DFT results

When the (110) γ-FeSi$_{2}$ surface (5.7 Å film) is calculated with PET-OMAD-S (machine-learned potential), the surface energy is 1.80 J/m2.

We ran HSE06 on the (110) surface of ZrRuRhGa [F-43m] (8.8 Å film) and found that its computed band gap is 0.00 eV.